Calculated properties

crystal & space group & case & functional & electron affinity [eV] \\
\hline
YScO₃ (yttrium scandate) & P2₁/m & (010) slab, thickness t = 7.5 Å & HSE & 1.21 \\
YScInN₃ & Imm2 & (010) slab, thickness t = 4.7 Å & PW91 & 2.24 \\